Computed values

Calculations on Y2ScAlO6 [P-6m2] with LDA yield a hole mass (harmonic mean over directions) of 1.315 m_e.
Calculations on VNbO5 [Cm] with mBJ yield a hole mass (harmonic mean over directions) of 2.584 m_e.
With RPBE, we obtain for a sheet of Zr4S5Se3 (+0.8% biaxial strain in its plane) a hole mass (harmonic mean over directions) of 0.199 m_e.
Calculations on Al2PAs [Pmn2_1] with SCAN yield a hole mass (harmonic mean over directions) of 0.364 m_e.